DFT results

Calculations on one CO molecule in Si32C16O48H32 model of organosilicate glass (SiCOH) in which one bridge in four is CH2 (at one cell's bottleneck, in a ring of 8 Si, 2 C and 6 O atoms, centred 2.13 Å from the nearest atom of the undisturbed glass, closest contact O to H 2.21 Å) with r2SCAN+rVV10 (remark: not checked against measurements; the glass is a bond-switching model) yield a barrier to permeation (highest point of the easiest path through the glass, relative to the free gas) of 0.78 eV, a barrier to diffusion (highest point of the easiest path through the glass, relative to the lowest site) of 1.10 eV and a zero-point correction to the barrier to permeation of 0.06 eV.

Calculations on one Ne atom in borophosphosilicate glass with a 3:2:14 molar ratio of boron to phosphorus to silicon (model composition Si28B6P4O75) (at one cell's bottleneck, in a ring of 5 Si, 1 B, 1 P and 7 O atoms, centred 2.04 Å from the nearest atom of the undisturbed glass, closest contact Ne to O 2.45 Å) with rev-vdW-DF2 on r2SCAN+rVV10 geometries (remark: not checked against measurements; the glass is a bond-switching model; the top is approximate, as no saddle converged) yield a barrier to permeation (highest point of the easiest path through the glass, relative to the free gas) of 0.38 eV and a barrier to diffusion (highest point of the easiest path through the glass, relative to the lowest site) of 0.49 eV.

Calculations on one Kr atom in organosilicate glass (SiCOH) with one methyl group to three Si (modelled as Si30C10O55H30) (at one cell's bottleneck, centred 1.52 Å from the nearest atom of the undisturbed glass, closest contact Kr to H 2.78 Å) with rev-vdW-DF2 on r2SCAN+rVV10 geometries (remark: not checked against measurements; the glass is a bond-switching model) yield a barrier to permeation (highest point of the easiest path through the glass, relative to the free gas) of 0.14 eV and a barrier to diffusion (highest point of the easiest path through the glass, relative to the lowest site) of 0.38 eV.

With PBE0-D3(BJ) on r2SCAN+rVV10 geometries, we obtain for one CH4 molecule in hydrogenated amorphous silicon carbonitride (SiCN:H) with 21% H (modelled as Si46N32C26H28) (remark: not checked against measurements; the glass is a bond-switching model; for the intact gas, which may also react with the glass) a barrier to permeation (highest point of the easiest path through the glass, relative to the free gas, median over 5 cells) of 2.63 eV.

With r2SCAN+rVV10, we obtain for one Ar atom in a-SiO2 with OH:Si = 1:6 (Si36O75H6 cell) (at one cell's bottleneck, in a ring of 7 Si and 7 O atoms, centred 2.17 Å from the nearest atom of the undisturbed glass, closest contact Ar to O 2.69 Å) (remark: not checked against measurements; the glass is a bond-switching model) a barrier to permeation (highest point of the easiest path through the glass, relative to the free gas) of 0.89 eV, a barrier to diffusion (highest point of the easiest path through the glass, relative to the lowest site) of 1.15 eV and a zero-point correction to the barrier to permeation of 0.02 eV.

With PBE0-D3(BJ) on r2SCAN+rVV10 geometries, we obtain for one CO molecule in amorphous SiO2 of ordinary density, built by bond switching (at one cell's bottleneck, in a ring of 8 Si and 8 O atoms, centred 2.41 Å from the nearest atom of the undisturbed glass, closest contact C to O 2.49 Å) (remark: not checked against measurements; the glass is a bond-switching model) a barrier to permeation (highest point of the easiest path through the glass, relative to the free gas) of 0.72 eV and a barrier to diffusion (highest point of the easiest path through the glass, relative to the lowest site) of 1.01 eV.

With rev-vdW-DF2 on r2SCAN+rVV10 geometries, we obtain for one CO2 molecule in OSG network (SiCOH) of composition Si22C22O33H66 with as many CH3 groups as silicon atoms (at one cell's bottleneck, centred 1.25 Å from the nearest atom of the undisturbed glass, closest contact O to H 2.51 Å) (remark: not checked against measurements; the glass is a bond-switching model; the gas only turns or shifts at the saddle; one of the path's saddles is unconfirmed, so the barrier may be too low) a barrier to permeation (highest point of the easiest path through the glass, relative to the free gas) of 0.10 eV and a barrier to diffusion (highest point of the easiest path through the glass, relative to the lowest site) of 0.37 eV.

Calculations on one NH3 molecule in hydrogenated amorphous silicon carbide (a-SiC:H, 42 at.% H, Si40C44H60 cell) (at one cell's bottleneck, centred 1.63 Å from the nearest atom of the undisturbed glass, closest contact H to H 1.65 Å) with r2SCAN+rVV10 (remark: not checked against measurements; the glass is a bond-switching model; a lower path may be missing) yield a barrier to permeation (highest point of the easiest path through the glass, relative to the free gas) of 0.82 eV, a barrier to diffusion (highest point of the easiest path through the glass, relative to the lowest site) of 1.19 eV and a zero-point correction to the barrier to permeation of 0.09 eV.

Calculations on one N2 molecule in Al2O3 (amorphous) with r2SCAN on r2SCAN+rVV10 geometries (remark: not checked against measurements; a learned potential made the glass; for the intact gas, which may also react with the glass; in some cells a lower path may be missing, or the gas is partly an ion, which semilocal DFT favours, or one of the path's saddles is unconfirmed, so the barrier may be too low, or the gas only turns or shifts at the saddle) yield a barrier to permeation (highest point of the easiest path through the glass, relative to the free gas, median over 5 cells) of 5.38 eV and a barrier to diffusion (highest point of the easiest path through the glass, relative to the lowest site, median over 5 cells) of 4.29 eV.

With PBE0-D3(BJ) on r2SCAN+rVV10 geometries, we obtain for one NH3 molecule in phosphosilicate glass with one P to eight Si (modelled as Si32P4O74) (at one cell's bottleneck, in a ring of 8 Si, 1 P and 9 O atoms, centred 1.62 Å from the nearest atom of the undisturbed glass, closest contact N to Si 1.88 Å) (remark: not checked against measurements; the glass is a bond-switching model; a lower path may be missing) a barrier to permeation (highest point of the easiest path through the glass, relative to the free gas) of 0.36 eV and a barrier to diffusion (highest point of the easiest path through the glass, relative to the lowest site) of 1.09 eV.

Calculations on one H2 molecule in a-SiOC (9 at.% C, H-free, Si42C10O64 supercell) with PBE0-D3(BJ) on r2SCAN+rVV10 geometries (remark: not checked against measurements; the glass is a bond-switching model) yield a barrier to permeation (highest point of the easiest path through the glass, relative to the free gas, median over 5 cells) of 0.09 eV and a barrier to diffusion (highest point of the easiest path through the glass, relative to the lowest site, median over 5 cells) of 0.24 eV.

Calculations on one H2 molecule in amorphous TiO2 with rev-vdW-DF2 on r2SCAN+rVV10 geometries (remark: not checked against measurements; a learned potential made the glass; for the intact gas, which may also react with the glass; in some cells a lower path may be missing) yield a barrier to permeation (highest point of the easiest path through the glass, relative to the free gas, median over 5 cells) of 1.49 eV and a barrier to diffusion (highest point of the easiest path through the glass, relative to the lowest site, median over 5 cells) of 1.28 eV.

With PBE0-D3(BJ) on r2SCAN+rVV10 geometries, we obtain for one N2 molecule in SiOCN glass (H atomic fraction 11%, model stoichiometry Si40O40N18C10H14) (at one cell's bottleneck, in a ring of 8 Si, 1 C, 2 N and 5 O atoms, centred 2.14 Å from the nearest atom of the undisturbed glass, closest contact N to H 2.38 Å) (remark: not checked against measurements; the glass is a bond-switching model; for the intact gas, which may also react with the glass) a barrier to permeation (highest point of the easiest path through the glass, relative to the free gas) of 0.31 eV and a barrier to diffusion (highest point of the easiest path through the glass, relative to the lowest site) of 0.58 eV.

Calculations on one N2 molecule in Si44N62H26 model of a-SiN:H with 20% hydrogen content with r2SCAN on r2SCAN+rVV10 geometries (remark: not checked against measurements; the glass is a bond-switching model; for the intact gas, which may also react with the glass) yield a barrier to permeation (highest point of the easiest path through the glass, relative to the free gas, median over 5 cells) of 3.22 eV and a barrier to diffusion (highest point of the easiest path through the glass, relative to the lowest site, median over 5 cells) of 2.49 eV.

Calculations on one He atom in HfAl2O5 (amorphous) (at one cell's bottleneck, in a ring of 4 Al, 2 Hf and 6 O atoms, centred 1.83 Å from the nearest atom of the undisturbed glass, closest contact He to O 2.07 Å) with rev-vdW-DF2 on r2SCAN+rVV10 geometries (remark: not checked against measurements; a learned potential made the glass) yield a barrier to permeation (highest point of the easiest path through the glass, relative to the free gas) of 1.35 eV and a barrier to diffusion (highest point of the easiest path through the glass, relative to the lowest site) of 1.16 eV.

Calculations on one Ar atom in amorphous H12Si108 (a-Si:H, 10 at.% H) (at one cell's bottleneck, in a ring of 16 Si atoms, centred 1.36 Å from the nearest atom of the undisturbed glass, closest contact Ar to H 2.23 Å) with r2SCAN on r2SCAN+rVV10 geometries (remark: not checked against measurements; a learned potential made the glass) yield a barrier to permeation (highest point of the easiest path through the glass, relative to the free gas) of 2.21 eV and a barrier to diffusion (highest point of the easiest path through the glass, relative to the lowest site) of 1.84 eV.

With PBE0-D3(BJ) on r2SCAN+rVV10 geometries, we obtain for one N2 molecule in low-k organosilicate glass (SiCOH) with a 2:3 CH3:Si ratio (Si27C18O45H54 supercell) (at one cell's bottleneck, centred 1.83 Å from the nearest atom of the undisturbed glass, closest contact N to H 2.52 Å) (remark: not checked against measurements; the glass is a bond-switching model; one of the path's saddles is unconfirmed, so the barrier may be too low; the top is approximate, as no saddle converged) a barrier to permeation (highest point of the easiest path through the glass, relative to the free gas) of 0.27 eV and a barrier to diffusion (highest point of the easiest path through the glass, relative to the lowest site) of 0.51 eV.

With PBE0-D3(BJ) on r2SCAN+rVV10 geometries, we obtain for one Kr atom in FSG dielectric (SiOF) with [F] = 7 at.% (Si36F8O68) (at one cell's bottleneck, centred 2.34 Å from the nearest atom of the undisturbed glass, closest contact Kr to F 2.87 Å) (remark: not checked against measurements; the glass is a bond-switching model) a barrier to permeation (highest point of the easiest path through the glass, relative to the free gas) of 0.50 eV and a barrier to diffusion (highest point of the easiest path through the glass, relative to the lowest site) of 0.80 eV.

With PBE0-D3(BJ) on r2SCAN+rVV10 geometries, we obtain for one H2 molecule in amorphous SiBCN with 8% H (modelled as Si28B24N54C8H10) (at one cell's bottleneck, in a ring of 4 Si, 5 B and 9 N atoms, centred 1.78 Å from the nearest atom of the undisturbed glass, closest contact H to H 1.84 Å) (remark: not checked against measurements; the glass is a bond-switching model; for the intact gas, which may also react with the glass) a barrier to permeation (highest point of the easiest path through the glass, relative to the free gas) of 0.05 eV and a barrier to diffusion (highest point of the easiest path through the glass, relative to the lowest site) of 0.25 eV.

Calculations on one H2O molecule in Al2SiO5 (amorphous) with r2SCAN on r2SCAN+rVV10 geometries (remark: not checked against measurements; a learned potential made the glass; for the intact gas, which may also react with the glass; in some cells a lower path may be missing, or one of the path's saddles is unconfirmed, so the barrier may be too low) yield a barrier to permeation (highest point of the easiest path through the glass, relative to the free gas, median over 5 cells) of 1.05 eV and a barrier to diffusion (highest point of the easiest path through the glass, relative to the lowest site, median over 5 cells) of 2.09 eV.

Calculations on one He atom in Si4O5N2 (amorphous) with r2SCAN on r2SCAN+rVV10 geometries (remark: not checked against measurements; a learned potential made the glass) yield a barrier to permeation (highest point of the easiest path through the glass, relative to the free gas, median over 5 cells) of 0.42 eV and a barrier to diffusion (highest point of the easiest path through the glass, relative to the lowest site, median over 5 cells) of 0.42 eV.

With r2SCAN+rVV10, we obtain for one H2 molecule in Al3O3N (amorphous) (remark: not checked against measurements; a learned potential made the glass; for the intact gas, which may also react with the glass) a barrier to permeation (highest point of the easiest path through the glass, relative to the free gas, median over 5 cells) of 2.21 eV, a barrier to permeation with zero-point energy (highest point of the easiest path through the glass, relative to the free gas, median over 5 cells) of 2.42 eV, a barrier to diffusion (highest point of the easiest path through the glass, relative to the lowest site, median over 5 cells) of 1.90 eV and a barrier to diffusion with zero-point energy (highest point of the easiest path through the glass, relative to the lowest site, median over 5 cells) of 1.95 eV.

Calculations on one Ne atom in AlN (amorphous) (at one cell's bottleneck, in a ring of 5 Al and 5 N atoms, centred 1.32 Å from the nearest atom of the undisturbed glass, closest contact Ne to N 2.22 Å) with r2SCAN+rVV10 (remark: not checked against measurements; a learned potential made the glass; bonds of the glass change) yield a barrier to permeation (highest point of the easiest path through the glass, relative to the free gas) of 3.70 eV, a barrier to diffusion (highest point of the easiest path through the glass, relative to the lowest site) of 2.67 eV and a zero-point correction to the barrier to permeation of 0.04 eV.

Calculations on one H2 molecule in borosilicate glass with four B to 15 Si (modelled as Si30B8O72) (at one cell's bottleneck, in a ring of 6 Si, 2 B and 8 O atoms, centred 2.05 Å from the nearest atom of the undisturbed glass, closest contact H to O 2.11 Å) with PBE0-D3(BJ) on r2SCAN+rVV10 geometries (remark: not checked against measurements; the glass is a bond-switching model) yield a barrier to permeation (highest point of the easiest path through the glass, relative to the free gas) of 0.38 eV and a barrier to diffusion (highest point of the easiest path through the glass, relative to the lowest site) of 0.52 eV.